Computed values

We ran PBEsol on Fe3SnSb2 [Cmmm] and found that its maximum atomic magnetic moment μ_max is 1.65 Bohr magnetons, its net magnetization is 0.00 T, its Fermi-level spin polarization magnitude is 0.0 % and its lowest energy among non-FM spin configurations, referenced to FM is -44 meV per magnetic atom.
When HORb [#99] is calculated with r2SCAN+rVV10, the mass density is 3.85 g/cm^3, the energy above the lowest-energy combination of other phases is 46 meV atom⁻¹ and the cohesive energy of the solid is 3.41 eV atom⁻¹. Experimentally, HORb (P21/m) has a density of 3.203 g/cm³ (284 K).
When Ba(OH)₂·H₂O [#6] is calculated with r2SCAN+rVV10, the mass density is 3.83 g/cm^3, the energy above the lowest-energy combination of other phases is 23 meV atom⁻¹ and the cohesive energy of the solid is 4.15 eV atom⁻¹. Measurements on Ba(OH)2(H2O) (phase not stated) find a density of 3.743 g/cm³ (powder, relative density).
When SeO2 [Pm] is calculated with r2SCAN+rVV10, the mass density is 3.70 g/cm^3 and the cohesive energy of the solid is 3.51 eV atom⁻¹. Measurements on SeO2 (selenolite, tetragonal, P42/mbc) find a density of 4.161 g/cm³ (299 K, X-ray diffraction).
When F₆HfV [#225] is calculated with r2SCAN+U, the mass density is 4.22 g/cm^3 and the energy above the lowest-energy combination of other phases is -1 meV atom⁻¹.
When Na2Fe(SO4)2 [C2] is calculated with r2SCAN, the V/N is 12 Å³ per atom.
When NaBe2(BO3)F2 [R32] is calculated with r2SCAN, the magnetic moment per atom is 0.0 μ_B/atom.
We ran r2SCAN on Al₂AuSiSr [#107] and found that its mass density is 6.00 g/cm^3, its cohesive energy of the solid is 4.01 eV atom⁻¹ and its N(EF) is 0.24 per eV per atom.